DFT results

The 193Ir Mössbauer effect in Sr3IrCu [#59] was studied in r²SCAN, where its quadrupole splitting ΔE_Q of Ir equals 1.61 mm/s, its main component V_zz of the EFG tensor at Ir equals 10.2 ×10²¹ V/m² and its asymmetry parameter of the electric field gradient at Ir equals 0.33.
The 197Au Mössbauer effect in Eu3AuO6 [#2] was studied in r²SCAN, where its quadrupole splitting ΔE_Q of Au equals 1.70 mm/s, its main component V_zz of the EFG tensor at Au equals 15.7 ×10²¹ V/m² and its asymmetry parameter of the electric field gradient at Au equals 0.31.
The 193Ir Mössbauer effect in YScIr [#62] was studied in r²SCAN, where its quadrupole splitting ΔE_Q of Ir equals -5.10 mm/s, its main component V_zz of the EFG tensor at Ir equals -33.0 ×10²¹ V/m² and its asymmetry parameter of the electric field gradient at Ir equals 0.12.
The 193Ir Mössbauer effect in Ba2IrPt3Sb4 [#115] was studied in r²SCAN, where its quadrupole splitting ΔE_Q of Ir equals 0.47 mm/s, its main component V_zz of the EFG tensor at Ir equals 3.04 ×10²¹ V/m² and its asymmetry parameter of the electric field gradient at Ir equals 0.00.
The 197Au Mössbauer effect in CaAu2Cl8 [#15] was studied in r2SCAN+rVV10, where its quadrupole splitting ΔE_Q of Au equals 0.30 mm/s, its main component V_zz of the EFG tensor at Au equals 2.61 ×10²¹ V/m² and its asymmetry parameter of the electric field gradient at Au equals 0.70.
The 193Ir Mössbauer effect in Zr4Ir [#87] was studied in r²SCAN, where its quadrupole splitting ΔE_Q of Ir equals 1.53 mm/s, its main component V_zz of the EFG tensor at Ir equals 9.89 ×10²¹ V/m² and its asymmetry parameter of the electric field gradient at Ir equals 0.00.
The 193Ir Mössbauer effect in Ba2Rh3Ir2B4 [#69] was studied in r²SCAN, where its quadrupole splitting ΔE_Q of Ir equals 5.31 mm/s, its main component V_zz of the EFG tensor at Ir equals 34.4 ×10²¹ V/m² and its asymmetry parameter of the electric field gradient at Ir equals 0.05.
The 197Au Mössbauer spectrum of AuC3NH5Cl [P21/m] was studied in r2SCAN+rVV10, where its quadrupole splitting ΔE_Q of Au equals -6.63 mm/s, its main component V_zz of the EFG tensor at Au equals -62.5 ×10²¹ V/m² and its asymmetry parameter of the electric field gradient at Au equals 0.01.
The 193Ir Mössbauer effect in Co5Ir2 [#12] was studied in r²SCAN, where its quadrupole splitting ΔE_Q of Ir equals -0.63 mm/s, its main component V_zz of the EFG tensor at Ir equals -4.02 ×10²¹ V/m² and its asymmetry parameter of the electric field gradient at Ir equals 0.29.
The 193Ir Mössbauer spectrum of LaCoIr2Ga4 [R-3m] was studied in r²SCAN, where its quadrupole splitting ΔE_Q of Ir equals -0.14 mm/s.
Within r²SCAN, the 193Ir Mössbauer spectrum of TaNiIrPt [I-4m2] is found to have a quadrupole splitting ΔE_Q of Ir of 0.70 mm/s, a main component V_zz of the EFG tensor at Ir of 4.53 ×10²¹ V/m² and an asymmetry parameter of the electric field gradient at Ir of 0.00.
Within r²SCAN, the 193Ir Mössbauer effect in BaIr3Ge2 [#191] is found to have a quadrupole splitting ΔE_Q of Ir of 0.91 mm/s, a main component V_zz of the EFG tensor at Ir of 5.82 ×10²¹ V/m² and an asymmetry parameter of the electric field gradient at Ir of 0.32.